Simulation summary

According to RPBE-D3//r2SCAN+rVV10, TaF5 on freestanding 1L-MoS2 (coverage 0.72 per nm², intact) (remark: not checked against measurements; counts from the monomer, though the vapour can be largely dimers) has an adsorption energy E_ads (negative = exothermic) of -0.40 eV.
At the scalar-relativistic r2SCAN level, a neutral Tc atom interacting with a neutral W atom in vacuum (lowest electronic state found) shows a splitting between the two lowest-energy electron configurations found (R = 1.4 Å) of 0.52 eV, a splitting between the two lowest-energy electron configurations found (R = 1.5 Å) of 0.49 eV, a splitting between the two lowest-energy electron configurations found (R = 1.6 Å) of 0.30 eV, a splitting between the two lowest-energy electron configurations found (R = 1.8 Å) of 0.09 eV and a splitting between the two lowest-energy electron configurations found (R = 2 Å) of 0.03 eV.
At the B2GP-PLYP-D3(BJ)//ωB97X-D3(BJ) level, dissociative electron attachment to gas-phase WOS2 yielding S⁻ and WOS (remark: not checked against measurements; a ground state's spin is unsure) shows a thermochemical reaction threshold ΔE(0 K) of 2.93 eV.
According to rev-vdW-DF2, imidazole adsorbed on bare Mo(110) (coverage 0.89 per nm², intact) has a shortest C_ads–Mo_surf bond distance of 2.15 angstrom.